{"compound": "FrTlLu₂Se₄", "space_group": "No. 10", "method": "HSEsol", "net magnetization [Bohr magnetons per atom]": 0.0}
{"compound": "CoNS", "space_group": "No. 29", "method": "DFT (r2SCAN)", "net magnetization [Bohr magnetons per atom]": 0.0}
{"compound": "TlCuMnS₂", "space_group": "No. 129", "method": "DFT (r2SCAN)", "net magnetization [Bohr magnetons per atom]": 0.0}
{"compound": "Na₃Mn₂AuO₆", "space_group": "No. 12", "method": "r2SCAN+U+rVV10", "net magnetization [Bohr magnetons per atom]": 0.0}
{"compound": "rhombohedral lanthanum aluminium oxide", "space_group": "No. 167", "method": "derived from G0W0 with the Bethe-Salpeter equation (from r2SCAN)", "theoretical absolute deviation of the optical gap from 5.2 eV [eV]": 0.50}
{"compound": "BaPtTe", "space_group": "No. 194", "method": "DFT (r2SCAN)", "volume [Å^3/atom]": 29}
{"compound": "LiMnPdF6", "space_group": "P42nm", "method": "DFT (r2SCAN)", "max. AM spin splitting [eV]": 0.18, "mean altermagnetic band splitting [eV]": 0.029, "E(lowest non-altermagnetic order) − E(lowest altermagnetic order) [meV per magnetic atom]": 2.9}
{"compound": "K2ReI2Cl4", "space_group": "I4/mmm", "method": "r2SCAN+rVV10", "ρ [g cm⁻³]": 3.99, "cohesion energy [eV/atom]": 3.32}
{"compound": "ScAl(OH)₆", "space_group": "No. 146", "method": "r2SCAN+rVV10", "net magnetization [Bohr magnetons per atom]": 0.0}
{"compound": "ferric fluoride (FeF₃)", "space_group": "No. 204", "method": "r2SCAN+U", "ΔHf [eV/atom]": -2.6, "observed": "FeF3 (D0_12, R-3c): formation enthalpy -1041.8 kJ/mol (298 K)"}
{"compound": "orthorhombic perovskite CaCoO3", "space_group": "Pnma", "method": "r2SCAN+U", "theoretical electronic band gap [eV]": 0.0}
{"compound": "inverse spinel dicobalt titanate", "space_group": "No. 74", "method": "DFT-PBE", "volume [Å^3/atom]": 11}
{"compound": "Cs₃SrBr₅", "space_group": "No. 15", "system": "compare: mixture", "method": "DFT-PBEsol", "Eg (PBEsol) [eV]": 4.25}
{"compound": "BaPa₂O₆", "space_group": "No. 139", "method": "r2SCAN, of the electrons alone, at long wavelengths", "refractive index": 2.263, "Δn": 0.161}
{"compound": "HgVF₆", "space_group": "No. 2", "method": "r2SCAN+U", "net magnetization [Bohr magnetons per atom]": 0.0}
{"compound": "Ba2Lu2Be2O7", "space_group": "R-3m", "method": "DFT-PBE", "volume [Å^3/atom]": 20}
{"compound": "Ag₂ZnGeS₄", "space_group": "No. 31", "method": "DFT (r2SCAN)", "volume [Å^3/atom]": 21}
{"compound": "Ta₂NbCl₇", "space_group": "No. 139", "method": "r2SCAN+rVV10", "ρ [g cm⁻³]": 4.86, "ΔE vs. competing phases [meV atom⁻¹]": 42, "cohesion energy [eV/atom]": 4.80}
{"compound": "Na₆ZnO₄", "space_group": "No. 186", "method": "DFT (r2SCAN)", "net magnetization [Bohr magnetons per atom]": 0.0}
{"compound": "RbSmCdTe₃", "space_group": "No. 63", "method": "DFT-PBE", "ΔHf [eV/atom]": -1.1}
{"compound": "SrCdFe₂O₅", "space_group": "No. 9", "method": "r2SCAN+U", "net magnetization [Bohr magnetons per atom]": 0.0}
{"compound": "ScTa₃C₄", "space_group": "No. 221", "method": "DFT (r2SCAN)", "incompressibility [GPa]": 302}
{"compound": "NaBa2NpO6", "space_group": "Fm-3m", "method": "hybrid DFT (HSE06)", "theoretical electronic band gap [eV]": 3.1}
{"compound": "BaMnBeP2", "space_group": "P42/mmc", "method": "DFT (r2SCAN)", "ΔHf [eV/atom]": -0.9}
{"compound": "Ca₃CoFe₄O₁₂", "space_group": "No. 142", "method": "r2SCAN+U", "ΔHf [eV/atom]": -2.0}
{"compound": "Sc2MnFeSi2", "space_group": "Pmc21", "method": "PBE, unrelaxed", "average altermagnetic spin-splitting energy at the PBE level [eV]": 0.038, "largest altermagnetic band splitting calculated with PBE [eV]": 0.23, "PBE transport spin polarisation along the most favourable direction [%]": 39, "largest PBE site magnetic moment [Bohr magnetons]": 2.55}
{"compound": "monoclinic Nb₆C₅", "space_group": "No. 12", "method": "DFT-PBE", "net magnetization [Bohr magnetons per atom]": 0.0}
{"compound": "RbCuAlF₆", "space_group": "No. 99", "system": "bands: r2scan", "method": "DFT (r2SCAN)", "bandwidth of the frontier d states [eV]": 2.01, "dominant hopping parameter t for the frontier d bands [eV]": 0.233, "dimensionality of the strong-hopping network": 2, "frontier d-level spread [eV]": 0.65}
{"compound": "NiMn₂(BO₃)₂", "space_group": "No. 18", "method": "DFT (r2SCAN)", "net magnetization [Bohr magnetons per atom]": 0.0}
{"compound": "MnPdGe", "space_group": "P-62m", "method": "DFT-PBE", "ΔHf [eV/atom]": -0.3}
{"compound": "Fe₂Hf₃Ta₂O₁₃", "space_group": "No. 8", "method": "DFT-PBE", "maximum on-site magnetic moment [Bohr magnetons]": 3.35}
{"compound": "Bi₂ScO₄Cl", "space_group": "No. 123", "method": "r2SCAN+rVV10", "ρ [g cm⁻³]": 7.53, "ΔE vs. competing phases [meV atom⁻¹]": 8, "cohesion energy [eV/atom]": 4.96}